DFT results

r2SCAN meta-GGA gives trigonal CdKSbCl6 in P312, no. 149 a mean electronic relative permittivity of 3.090, a long-wavelength refractive index (mean over directions) of 1.758 and a birefringence (extraordinary less ordinary index) of -0.161.